First-principles data

Zr6Al2GaC3 in #12 was studied in DFT-r2SCAN, where its shortest distance from Zr to its first shell of neighbours equals 2.296 Å and its longest distance from Zr to its first shell of neighbours equals 2.306 Å.
Within DFT-HSE06, ordered ZrTa0.5Nb0.5O4F in #3 is found to have a shortest distance from Zr to its first shell of neighbours of 2.020 Å and a longest distance from Zr to its first shell of neighbours of 2.401 Å.